Q: What does HSE06 give for CsTlN2O6 (R3m)?
A: The calculated min. direct gap is 5.00 eV.

Task: estimate the HSE06 result for Zn4NaN3 (R-3m).
Answer: calculated min. direct gap 0.66 eV

Q: What does HSE06 give for InSbBr6 (C2)?
A: The calculated min. direct gap is 3.26 eV.

Task: estimate the HSE06 result for SrScSiH (P-6m2).
Answer: calculated min. direct gap 0.84 eV, ρ 3.23 g/cm3 and energy relative to competing phases 168 meV per atom